Ga2O3 (amorphous), H atom (neighbours Ga at 1.58 Å (which has 2 O); nearest O at 2.26 and 2.66 Å) at an O vacancy with one H 2.1 Å away (charge 0; as H on metal; the missing O was bonded to 2 Ga; the metals nearest to the vacant site are Ga at 1.2 Å, Ga at 2.2 Å, Ga at 3.2 Å, Ga at 3.5 Å and Ga at 3.5 Å) by LAK on r2SCAN geometries (remark: a learned potential made the glass; this form is never the stable one in HSE06) => net s spin on the atom (in its PAW sphere) 0.075 electrons
InGaZnO4 (amorphous), O atom (neighbours Ga at 1.87 Å (which has 3 O), In at 2.04 Å (5 O), In at 2.27 Å (5 O), Zn at 2.31 Å (4 O); 2.82 Å from the defect) at an O vacancy holding one H (charge 0; as H on metal; the missing O was bonded to 3 In and 1 Zn; nearest metals Zn at 1.8 Å, In at 2.2 Å, In at 2.4 Å, In at 2.6 Å and Zn at 3.0 Å) by DFT (r2SCAN) (remark: a learned potential made the glass; it may ionize in a larger cell; this form is never the stable one in HSE06) => net s spin on the atom (in its PAW sphere) 0.009 electrons, net p spin on the atom (in its PAW sphere) 0.067 electrons
amorphous oxide of Ga and Zn in the atomic ratio 1:1, O atom (neighbours Ga at 1.85 Å (which has 4 O), Ga at 1.89 Å (3 O), Ga at 1.97 Å (5 O); 2.77 Å from the defect) at an O vacancy holding one H (charge 0; as H on metal; the missing O was bonded to 3 Ga; nearest metals Ga at 1.6 Å, Ga at 2.0 Å, Ga at 2.1 Å, Zn at 3.2 Å and Zn at 3.3 Å) by DFT (r2SCAN) (remark: a learned potential made the glass; it may ionize in a larger cell; this form is never the stable one in HSE06) => net s spin on the atom (in its PAW sphere) 0.008 electrons, net p spin on the atom (in its PAW sphere) 0.069 electrons
amorphous In-Ga-Zn oxide (In:Ga:Zn = 1:1:4), O atom (neighbours Ga at 1.84 Å (which has 3 O), Ga at 1.86 Å (4 O), Zn at 2.02 Å (4 O); 2.68 Å from the defect) at an O vacancy holding one H (charge 0; as H on metal; the missing O was bonded to 2 Ga and 2 Zn; nearest metals Ga at 1.8 Å, Zn at 1.8 Å, Zn at 2.5 Å, Ga at 2.6 Å and Zn at 3.3 Å) by DFT (r2SCAN) (remark: a learned potential made the glass; it may ionize in a larger cell; this form is never the stable one in HSE06) => net s spin on the atom (in its PAW sphere) 0.006 electrons, net p spin on the atom (in its PAW sphere) 0.062 electrons
In-Ga-Zn oxide (amorphous, 1:4:1 metal atomic ratio), Ga atom (neighbours O at 1.84, 1.86 and 1.87 Å; nearest metal Zn at 2.92 Å; 1.92 Å from the defect) with the most spin in its sphere at an O vacancy holding one H (charge 0; as H on metal; the missing O was bonded to 1 In and 2 Ga; nearest metals Ga at 1.7 Å, Ga at 1.9 Å, In at 2.4 Å, Ga at 3.4 Å and Zn at 3.5 Å) by DFT (r2SCAN) (remark: a learned potential made the glass; it may ionize in a larger cell; this form is never the stable one in HSE06) => net s spin on the atom (in its PAW sphere) 0.150 electrons, net p spin on the atom (in its PAW sphere) 0.121 electrons, net d spin on the atom (in its PAW sphere) 0.001 electrons
amorphous oxide of In and Zn in the atomic ratio 2:1, In atom (neighbours O at 2.02, 2.07, 2.10, 2.29 and 2.37 Å; nearest metal Zn at 2.78 Å; 2.72 Å from the defect) at an O vacancy with one H 3.6 Å away (charge 0; as H on metal; the missing O was bonded to 3 In; the metals nearest to the vacant site are In at 2.0 Å, In at 2.0 Å, In at 2.7 Å, In at 3.4 Å and In at 3.5 Å) by LAK on r2SCAN geometries (remark: a learned potential made the glass; it may ionize in a larger cell; this form is never the stable one in HSE06) => net s spin on the atom (in its PAW sphere) -0.003 electrons, net p spin on the atom (in its PAW sphere) 0.000 electrons, net d spin on the atom (in its PAW sphere) 0.005 electrons
amorphous Ga-Zn oxide (Ga:Zn = 1:5), Zn atom (neighbours O at 1.89, 1.96 and 2.09 Å; H at 1.69 Å; nearest metal Zn at 2.71 Å; 1.69 Å from the defect) at an O vacancy holding one H (charge 0; as H on metal; the missing O was bonded to 1 Ga and 2 Zn; nearest metals Ga at 1.8 Å, Zn at 1.9 Å, Zn at 1.9 Å, Zn at 3.2 Å and Zn at 3.3 Å) by DFT (r2SCAN) (remark: a learned potential made the glass; it may ionize in a larger cell; this form is never the stable one in HSE06) => net s spin on the atom (in its PAW sphere) 0.002 electrons, net p spin on the atom (in its PAW sphere) 0.006 electrons, net d spin on the atom (in its PAW sphere) 0.009 electrons
In-Ga-Zn oxide (amorphous, 1:2:1 metal atomic ratio), O atom (neighbours In at 2.11 Å (which has 5 O), Zn at 2.13 Å (5 O), In at 2.16 Å (5 O), In at 2.23 Å (6 O); 3.18 Å from the defect) at an O vacancy holding one H (charge 0; as H on metal; the missing O was bonded to 1 In, 2 Ga and 1 Zn; nearest metals Ga at 1.8 Å, In at 1.9 Å, Zn at 2.6 Å, Ga at 2.6 Å and In at 3.6 Å) by HSE06 on r2SCAN geometries (remark: a learned potential made the glass; this form is never the stable one in HSE06) => net s spin on the atom (in its PAW sphere) 0.003 electrons, net p spin on the atom (in its PAW sphere) 0.049 electrons